HSE06-D3(BJ)//r2SCAN+rVV10 with a CCSD(T) cluster correction predicts that the reaction O-SiH2I* + H2O2 → O-SiHI(OH)* + H2O (oxidant's insertion; following O-H* + SiH2I2 → O-SiH2I* + HI; the grafted Si is bonded to one O of the surface) on (101) face of α-cristobalite (SiO₂) bearing 4.9 single silanols (≡Si–OH) per square nanometre (1.63 nm² cell) (remark: not checked against measurements; a lower path may exist; other bonds change too) has an overall barrier (largest rise from any state to a later one, desorption included) of 1.68 eV.

rev-vdW-DF2 predicts that H* on N-precovered, Si-terminated tetragonal WSi₂(112) (7.2 N/nm²) (1.24 nm² cell) (remark: this method missed its lab check on clean surfaces; the surface itself rearranges) has a formation energy (against H2(g)) of -0.57 eV and a change in adsorption energy from the clean surface (positive if weaker) of 0.00 eV.

hybrid DFT (HSE06) predicts that a tin dopant on a hafnium site complexed with a zirconium dopant on a hafnium site (Sn_Hf–Zr_Hf) in monoclinic hafnium(IV) oxide (P2₁/c, no. 14) (charge -1, spin 1/2, about C1 symmetry, nucleus: Sn with 6 O at 2.07 to 2.36 Å, part of the defect and with the most spin) (remark: this charge is never the stable one; the isotropic part lacks core polarization) has an isotropic ¹¹⁹Sn hyperfine coupling a of -25692 MHz and an axial ¹¹⁹Sn hyperfine coupling b (A∥ = a + 2b) of -68.9 MHz.

r2SCAN ΔSCF predicts that an O atom (of a hydroxyl; neighbours In at 2.11 Å (which has 5 O), In at 2.46 Å (6 O), In at 2.51 Å (5 O); H at 0.977 Å; 0.98 Å from the defect) at interstitial H (charge -1; as a hydroxyl; nearest metals In at 2.6 Å, Ga at 2.8 Å, In at 2.9 Å, Ga at 3.0 Å and In at 3.1 Å) in non-crystalline In–Ga–Zn oxide with [In]:[Ga]:[Zn] = 2:3:1 (remark: a learned potential made the glass; metals trap two of the electrons, and in HSE06 such forms are almost never as stable as charge +1; includes a lasting rearrangement of the glass; without the cell's charged background, about 0.2 eV higher per unit of positive charge) has a core-level O 1s binding-energy shift (relative to its element's mean in the defect-free film) of 1.19 eV.

r2SCAN+rVV10//rev-vdW-DF2 gives the reaction SiCl4* → SiCl3* + Cl* on Ni-terminated δ-Ni2Si(100) (axes b < a < c) precovered with 13.4 Si per nm² (1.05 nm² cell) (remark: the same calculation in rev-vdW-DF2 missed its lab check on clean surfaces' barriers; the saddle is mainly another motion than the bond's breaking; it binds differently on the clean surface; the clean surface's value is doubtful) an energy of the transition state less that on the clean surface, both relative to the gas of 0.82 eV.

r2SCAN with a full core hole gives an O atom (of a hydroxyl; neighbours Ga at 1.93 Å (which has 4 O), Ga at 1.98 Å (4 O); H at 0.975 Å; 0.98 Å from the defect) at interstitial H (charge +1; as a hydroxyl; nearest metals Ga at 2.4 Å, Ga at 2.5 Å, Zn at 2.8 Å, In at 3.4 Å and Zn at 3.5 Å) in non-crystalline In–Ga–Zn oxide with [In]:[Ga]:[Zn] = 1:3:6 (1 eV broadening, energy scale calibrated to ZnO's measured peak) (remark: such values missed their lab check; a learned potential made the glass) an onset of the O K-edge absorption (where the cross-section reaches 0.25 Mb) of 534.21 eV, a centroid of the O K-edge absorption (over 528 to 548 eV) of 539.39 eV, a peak energy of the O K-edge absorption (1st of 2 peaks) of 536.8 eV and a peak energy of the O K-edge absorption (2nd of 2 peaks) of 544.0 eV.

BEEF-vdW on rescaled rev-vdW-DF2 geometries predicts that Nb substituting for one Al atom in the top layer of Al/Co-terminated CoAl(110) (remark: the same calculation in rev-vdW-DF2 missed its lab check on pure metals) has a substitution energy (Nb taken from solid Nb, Al returned to solid Al) of 0.69 eV and a segregation energy (from the like site 4.1 Å deep, negative if this site is favored) of -0.30 eV.

harmonic transition-state theory on optB88-vdW//rev-vdW-DF2 gives CO₂* → CO* + O* on the Al-terminated Ni₂Al₃(101̄1) surface (remark: the same calculation in rev-vdW-DF2 missed its lab check on barriers) a log10 of the forward rate constant in s⁻¹ (200 °C) of 6.2, a log10 of the forward rate constant in s⁻¹ (300 °C) of 7.4, a log10 of the forward rate constant in s⁻¹ (400 °C) of 8.3, a log10 of the backward rate constant in s⁻¹ (300 °C, per site at unit coverages) of -1.9 and a log10 of the reaction probability per collision from the gas (300 °C) of 0.0.

PBEsol on HSE06 geometries gives a tantalum dopant on a tin site complexed with a zinc dopant on a tin site (Ta_Sn–Zn_Sn) in rutile tin(IV) oxide (charge +1, spin 1, about C1 symmetry, nucleus: O with 2 Sn at 2.19 to 2.21 Å and 1 Zn at 2.22 Å, 2.88 Å from the atom with the most spin) (remark: not a gapped ground state in this method) an isotropic ¹⁷O hyperfine coupling a of -10.5 MHz, an axial ¹⁷O hyperfine coupling b (A∥ = a + 2b) of -36.6 MHz, a quadrupole coupling eQVzz/h of ¹⁷O of -4.39 MHz and a net spin on the atom (in its Voronoi cell) of 0.562 electrons.

PW6B95-D3(BJ)//ωB97X-D3(BJ) gives the exchange reaction RuF₅(g) + SiH(CH₃)₃(g) → RuHF₄(g) + SiF(CH₃)₃(g) (remark: not checked against measurements) an activation enthalpy at 298 K (from separated reactants, quartet path) of -99.5 kJ/mol.

optB86b-vdW predicts that a HfSSe (Se-Hf-S from the bottom) on HfS₂ bilayer as its top layer slides from the AbC AbC into the AbC BcA stacking (sites lettered from the bottom, anions in capitals, strained to a common lattice) (remark: not checked against measurements; sensitive to the choice of valence shells) has an interlayer binding energy (in AbC AbC stacking) of 22.22 meV/Å², a sliding barrier (out of AbC AbC stacking) of 29.33 meV per unit cell, a sliding barrier per area (out of AbC AbC stacking) of 2.556 meV/Å², a sliding barrier (out of AbC BcA stacking) of 3.40 meV per unit cell and a peak interlayer shear stress (out of AbC AbC stacking) of 487 MPa.

DFT (r2SCAN) gives interstitial Cu at the Cd core of the Frank partial of interstitial type in cadmium(II) telluride (F4̄3m, no. 216) (Burgers vector 1/3⟨111⟩, line along ⟨110⟩, fault plane (111), lowest core structure found, one defect per 18.5 Å of line) (remark: this method missed its lab check in Si; includes the potential of a charged line, which depends on the cell) a binding energy to the dislocation (positive if they attract, charge +1) of 0.72 eV.

harmonic transition-state theory on optB88-vdW//rev-vdW-DF2 gives the reaction Ti(N(CH3)2)3(Cp)* → Ti(CH3NCH2)(N(CH3)2)2(Cp)* + H* on Si/Ti-terminated C54-TiSi2(131) (axes a < b < c) (remark: the same calculation in rev-vdW-DF2 missed its lab check on barriers; a bond is so stretched that an adsorbate may be little more than its pieces; the barrier may be too low, as DFT didn't follow the whole path) a log10 of the backward rate constant in s⁻¹ (300 °C, per site at unit coverages) of 2.1.

RPBE//r2SCAN+rVV10 gives the reaction Si-H* + Ti(NMe2)4 → Si-Ti(NMe2)3* + HNMe2 (ligand exchange on a hydrogen-ended surface) on H-terminated Si(110) (one H per surface Si atom) (1.25 nm² cell) (remark: not checked against measurements) a reaction energy (from the separated reactants to the separated products) of 0.97 eV.

DFT-PBEsol predicts that a scandium dopant on a gallium site complexed with the gallium vacancy (Sc_Ga–V_Ga) in zinc-blende gallium monophosphide (F4̄3m, no. 216) (in the lowest form on its migration path) (remark: a rival form or path lies close; not checked against measurements) has a relaxation volume (charge -3, Fermi level at the valence band top) of -7.2 Å³ and a relaxation volume (charge -3, Fermi level at the conduction band bottom) of 2.9 Å³.

DFT (r2SCAN) predicts that an O atom (bonded to 2 Ga and 1 Zn; 2.68 Å from the defect) at an O vacancy (charge 0; the missing O was bonded to 3 Ga; nearest metals Ga at 1.6 Å, Ga at 1.7 Å, Zn at 3.4 Å, Zn at 3.4 Å and Ga at 3.5 Å) in amorphous Ga-Zn oxide (Ga:Zn = 2:1) (remark: not checked against measurements; a learned potential made the glass; includes a lasting rearrangement of the glass; with the core hole its sign may differ) has an initial-state O 1s binding-energy shift (relative to its element's mean in the defect-free film) of 0.03 eV and an initial-state O 1s binding-energy shift (relative to the same atom without the defect) of 0.00 eV.